Calculated properties

MACE-MPA-0 (machine-learned potential) run on monoclinic Si₂GeN₄ (space group P2₁/m, no. 11) finished: formation energy from the elements = -0.8 eV per atom
r2SCAN run on orthorhombic Ti₃SrBa₂O₉ (space group Amm2, no. 38), -2.25% strain along [100], no Poisson relaxation finished: calculated electronic band gap = 2.5 eV
PET-OMat-S (machine-learned potential) run on cubic SnS₂ (space group Fd3̄m, no. 227), biaxial ε∥ = +0.75%, (001) plane finished: E(ε) − E(0) = 0.563 meV atom⁻¹, ⟨σ∥⟩ (tension positive) = 0.481 GPa
LAK run on tetragonal V₂Se₅ (space group I4/mmm, no. 139) (remark: doubtful: it includes the strain energy of another functional's geometry) finished: formation energy from the elements = -0.1 eV per atom